First-principles data

Task: estimate the r²SCAN result for ZrRhGa2 (Cmcm).
Answer: electrons per atom (filled shells, Ga 4p) 2.3 and band centre from the Fermi level (filled shells, Ga 4p) -3.20 eV

Q: What does r2SCAN+rVV10 give for NiB12H12 (C2/c)?
A: The field gradient Vzz (Ni) is -4.15 ×10²¹ V/m², the field gradient's asymmetry (Ni) is 0.02, the quadrupole coupling size (Ni) is 16.3 MHz and the highest NQR line (Ni) is 8.14 MHz.

Task: estimate the r²SCAN result for LaCu2Ga3 (P6/mmm).
Answer: quadrupole coupling size (Cu) 4.13 MHz, highest NQR line (Cu) 2.07 MHz, field gradient Vzz (Ga) -3.78 ×10²¹ V/m², field gradient's asymmetry (Ga) 0.93, quadrupole coupling size (Ga) 15.6 MHz and highest NQR line (Ga) 8.89 MHz

Task: estimate the r2SCAN+U result for MnSiO3 garnet.
Answer: gap slope with pressure 15.0 meV/GPa, calculated gap slope with log volume -2.51 eV, calculated least direct gap slope with log volume -2.20 eV, log moment slope with log volume 0.06 and hydrostatic bulk modulus 168 GPa
In the lab, MnSiO3 (clinopyroxene P21/c) shows a bulk modulus of 102 GPa.

Task: estimate the r²SCAN result for BaSrCa (P3m1).
Answer: nearest neighbours (Ba–Ba) 4.09 Å, nearest neighbours (Ca–Ca) 4.09 Å and nearest neighbours (Sr–Sr) 4.09 Å

Task: estimate the r²SCAN result for Hf3Ni2PtZn3 (P-62m).
Answer: electrons per atom (filled shells, Hf 5d) 3.3, band centre from the Fermi level (filled shells, Hf 5d) -2.46 eV, electrons per atom (filled shells, Ni 3d) 8.8, band centre from the Fermi level (filled shells, Ni 3d) -2.32 eV, electrons per atom (filled shells, Pt 5d) 9.1 and band centre from the Fermi level (filled shells, Pt 5d) -3.84 eV

Task: estimate the r²SCAN result for Sm3Re2O9 (P-1).
Answer: elastic constant (C24) 4.5 GPa, elastic constant (C25) -3.2 GPa, elastic constant (C26) 2.9 GPa, elastic constant (C34) 5.5 GPa, elastic constant (C35) 9.5 GPa and elastic constant (C36) 3.5 GPa

Q: What does r2SCAN+rVV10 give for KNaTcBr6 (P-31c)?
A: The mean Bader basin volume (K) is 21.9 Å³, the mean Bader basin volume (Na) is 9.5 Å³, the mean Bader basin volume (Tc) is 13.9 Å³ and the mean Bader basin volume (Br) is 40.1 Å³.

Q: What does r2SCAN+rVV10 give for RbMgInAs2 (C2/m)?
A: The electron density of states mass is 0.17 m_e, the effective density of conduction states at 300 K is 1.8e+18 per cm³, the distance to the next conduction band is 1.11 eV, the hole mass is 0.89 m_e, the hole density of states mass is 2.9 m_e and the effective density of valence states at 300 K is 1.2e+20 per cm³.

Task: estimate the r²SCAN result for YSc2Se4 (P2/m).
Answer: permittivity at 633 nm (ε1) 5.4 and permittivity at 633 nm (ε2) 0.92

Q: What does r²SCAN give for La2Pt3CuP4 (P-4m2)?
A: The density is 9.80 g/cm³.

Q: What does r2SCAN+U shifted to the HSE06 gap give for SrWF5 (C2/c)?
A: The refractive index at 589 nm (along b) is 1.51, the refractive index at 589 nm (at 3° from c) is 1.51 and the refractive index at 589 nm (nearly perpendicular to the bc plane) is 1.52.

Task: estimate the r²SCAN result for NpNi4Hg (F-43m).
Answer: electrons per atom (filled shells, Hg 5d) 9.8 and band centre from the Fermi level (filled shells, Hg 5d) -8.16 eV

Q: What does r²SCAN give for AuSbOS (P2_1)?
A: The bulk over shear modulus is 2.44, the longitudinal sound speed is 1.94 km/s, the transverse sound speed is 1.00 km/s, the mean sound speed is 1.12 km/s, the Debye temperature is 115 K and the minimum lattice thermal conductivity is 0.26 W/(m K).

Q: What does r²SCAN give for Th5Fe19P12 (C2/m)?
A: The mean Bader charge (Th) is 1.77 e, the mean Bader charge (Fe) is 0.31 e and the mean Bader charge (P) is -1.23 e.

Q: What does r²SCAN give for MgFe2 (P63/mmc)?
A: The colour CIELAB (L*) is 80, the colour CIELAB (a*) is 1, the colour CIELAB (b*) is 1 and the colour CIELAB (C*) is 1.

Task: estimate the r²SCAN result for RbBC4N4 (I41/a).
Answer: electron mass (in the ab plane) 12 m_e

Q: What does r²SCAN give for Nb4W3 (Cm)?
A: The colour CIELAB (L*) is 80, the colour CIELAB (a*) is 1, the colour CIELAB (b*) is 2 and the colour CIELAB (C*) is 2.

Q: What does r²SCAN give for Ca2CuAu6 (P-3m1)?
A: The mean Bader basin volume (Ca) is 13.3 Å³, the mean Bader basin volume (Cu) is 13.2 Å³ and the mean Bader basin volume (Au) is 23.1 Å³.

Task: estimate the r²SCAN result for LuCr4Al8 (I4/mmm).
Answer: log moment slope with log volume 1.06 and hydrostatic bulk modulus 97.5 GPa

Q: What does r²SCAN give for Ti8Ge2Sb (C2/m)?
A: The plasma frequency is 1.99 eV, the rms Fermi velocity is 1.83 ×10⁵ m/s, the resistivity times mean free path is 24.5 ×10⁻¹⁶ Ω m², the lowest plasma frequency is 1.66 eV, the highest plasma frequency is 2.35 eV and the resistivity times mean free path along best axis is 17.3 ×10⁻¹⁶ Ω m².

Q: What does r²SCAN give for Ru2RhGa3 (Cmmm)?
A: The mean Bader basin volume (Ru) is 16.2 Å³, the mean Bader basin volume (Rh) is 16.2 Å³ and the mean Bader basin volume (Ga) is 10.7 Å³.

Task: estimate the r²SCAN result for K2YbBe2F8 (R-3m).
Answer: mean electron effective mass 0.56 electron masses

Q: What does r²SCAN give for AgRh2Se4 (Fd-3m)?
A: The formation energy is -0.44 eV per atom.